{"formula": "Hf2Zr3Ru4Pt2", "sg": "#139", "xc": "r²SCAN", "magnetic moment [Bohr magnetons per atom]": 0.00}
{"formula": "SrHgO2", "sg": "#166", "xc": "HSE06", "magnetic moment [Bohr magnetons per atom]": 0.00}
{"formula": "Li2GdAlO4", "sg": "#121", "xc": "HSE06", "remark": "the magnetic order is undecided", "magnetic moment [Bohr magnetons per atom]": 0.00}
{"formula": "NaCu15Zn8Sn8OTe7Se24", "sg": "P1", "xc": "HSEsol", "magnetic moment [Bohr magnetons per atom]": 0.00}
{"formula": "Na6LiAl3Ge2O12", "sg": "P2/m", "xc": "r²SCAN", "magnetic moment [Bohr magnetons per atom]": 0.00}
{"formula": "Ba3Lu4O9", "sg": "#155", "xc": "r²SCAN", "magnetic moment [Bohr magnetons per atom]": 0.00}
{"formula": "SrY3Si4", "sg": "#59", "xc": "PBEsol", "magnetic moment [Bohr magnetons per atom]": 0.00}
{"formula": "Na2Sr2CaSnO6", "sg": "#70", "xc": "r²SCAN", "magnetic moment [Bohr magnetons per atom]": 0.00}
{"formula": "CsDySeS", "sg": "#160", "xc": "r2SCAN+rVV10", "remark": "4f moments left out", "magnetic moment [Bohr magnetons per atom]": 0.00}
{"formula": "Zn2PCl", "sg": "#122", "xc": "HSEsol", "magnetic moment [Bohr magnetons per atom]": 0.00}
{"formula": "Ca3Al2Ge3O12 garnet", "xc": "PBEsol", "magnetic moment [Bohr magnetons per atom]": 0.00}
{"formula": "CaNi5In", "sg": "#166", "xc": "r²SCAN", "remark": "the magnetic order is undecided", "magnetic moment [Bohr magnetons per atom]": 0.00}